(100) KCaBrI$_{2}$ surface in #11, 17.5 Å film; GGA-PBEsol; surface energy 0.17 J/m²
RuAl$_{2}$ intermetallic in #70, (001) surface plane, 6.6 Å film; DFT-LDA (remark: doubtful: it includes the strain energy of another functional's geometry); surface energy 2.33 J/m²
RuRh2Co in R-3m, (11-20) surface, 7.9 Å film; r²SCAN (remark: doubtful); surface energy 2.54 J/m²
Cr$_{2}$MnZnF$_{8}$ (chromium manganese zinc fluoride) in #12, (100) surface plane, 6.8 Å film; MACE-MPA-0 (machine-learned potential) (remark: not the ground state); surface energy 0.38 J/m²